DFT results

| formula | space group | method | remark | net spin moment [Bohr magnetons per atom] |
|---|---|---|---|---|
| AlCl4Ga | Pnna, No. 52 | r2SCAN+rVV10 | - | 0.00 |
| Th2CdTe | Fm-3m | PBEsol | - | 0.00 |
| Ga3LiMg2 | P-3m1, No. 164 | r2SCAN | - | 0.00 |
| BrLi4Sb | I41/a, No. 88 | r2SCAN+rVV10 | - | 0.00 |
| Zr3V2Sn3B | P63/mcm | r2SCAN | - | 0.00 |
| Co2LiO4 | P2/m, No. 10 | r2SCAN | the magnetic order is undecided | 0.00 |
| Cs4O4RbV | I41/a, No. 88 | r2SCAN+rVV10 | - | 0.00 |
| Ga3HHf5 | P63/mcm, No. 193 | r2SCAN | - | 0.00 |